When B1 PbSe is calculated with LDA, the calculated E_gap (HOMO-LUMO) is 0.000 eV.
We ran r2SCAN on neutral P_i in Ga3PAs2 (space group Pm, monoclinic) (24-atom supercell) and found that its calculated E_gap (HOMO-LUMO) is 0.000 eV.